Simulation summary

Within MACE-MPA-0 (machine-learned potential), a neutral zinc interstitial (Zn_i) in BaCuZn2 [R-3m, no. 166] (32-atom cell, from the pure elements) is found to have a formation energy E_f of 0.25 eV.
Ga2SSe2 [Imm2, no. 44] was studied in RS-DDH, where its calculated largest energy gap near the Fermi level equals 2.493 eV and its calculated highest occupied to lowest unoccupied eigenvalue gap equals 2.493 eV.
Fr2CoF6 [Fm-3m] was studied in DFT-PBEsol, where its DOS near E_F (about ±0.4 eV) equals 0.483 states/eV per atom, its electron spin polarization in an energy window around E_F equals -90.92 % and its maximum site-projected spin moment equals 0.769 Bohr magnetons.
A neutral silicon monovacancy (VSi) (site 4 of 6) in ordered Sn0.0625Ge0.5625Si0.375 [R3m, no. 160] (48-atom cell, from the pure elements) was studied in DFT-r2SCAN (remark: doubtful: a label or description may not fit the structure that was computed), where its formation energy E_f equals 1.35 eV.
Within DFT-PBEsol, a nickel substitutional on copper (NiCu) in Sr3Cu2Ga7 [C2/m, no. 12] (1 in 6) is found to have a DOS near E_F (about ±0.4 eV) of 0.409 states/eV per atom.
Within DFT-PBEsol, Y3CuAl3Ge2 [P-62m, no. 189] is found to have a DOS near E_F (about ±0.2 eV) of 0.464 states/eV per atom, a G_H of 58.28 GPa, a Young's modulus (Voigt–Reuss–Hill average) of 143.8 GPa, a single-crystal elastic constant C11 of 143.8 GPa, a single-crystal elastic constant C12 of 57.61 GPa and a single-crystal elastic constant C13 of 59.44 GPa.
HfZrO3 [C2/m] was studied in DFT-r2SCAN, where its enthalpy of formation equals -3.17 eV atom⁻¹.
Within DFT-PBEsol, neutral barium on the titanium site (BaTi) in Ba3Ti2SnO9 [Cmm2, no. 35] (30-atom cell, from the pure elements) is found to have a formation energy E_f of 8.31 eV.